## Pb4SSe3 (Pmmm)
DFT (PBEsol) results
remark: doubtful: the gap is so narrow that the bands may be crossed or inverted
calculated lowest direct bandgap: 0.103 eV